DFT results

With SevenNet-0 (machine-learned potential), we obtain for a neutral S vacancy in BaHSI in P63mc (32-atom cell, from the pure elements) an energy of formation of 2.05 eV.
Calculations on a neutral Bi vacancy (site 2 of 2) in FeCuBi2O6 in R3 (40-atom cell, from the pure elements) with r2SCAN (remark: not the ground state; doubtful) yield an energy of formation of 5.82 eV.
Calculations on a neutral P-on-Te antisite defect (site 2 of 2) in SnLa₄PTe₂ in No. 10 (32-atom cell, from the pure elements) with vdW-DF-cx (remark: doubtful: it includes the strain energy of another functional's geometry) yield an energy of formation of 0.46 eV.
Calculations on a neutral native Ca interstitial in Ga₄NiRh₃Ca₂ in No. 115 (30-atom cell, from the pure elements) with r2SCAN yield an energy of formation of 3.06 eV.
Calculations on a neutral Mo-on-Hf antisite defect in MoHfSb in No. 139 (30-atom cell, from the pure elements) with r2SCAN yield an energy of formation of 2.16 eV.
Calculations on a neutral Sc-on-Li antisite defect in Ti₂ScLiO₆ in No. 146 (40-atom cell, from the pure elements) with r2SCAN yield an energy of formation of -1.68 eV.
With OFR2, we obtain for a neutral Rh vacancy in Al₃RhIr₂ in No. 123 (24-atom cell, from the pure elements) an energy of formation of 2.03 eV.
Calculations on a neutral Sc vacancy in ScTiNi4Ga2 in P-6m2 (32-atom cell, from the pure elements) with SCAN+rVV10 (remark: doubtful: it includes the strain energy of another functional's geometry) yield an energy of formation of 4.82 eV.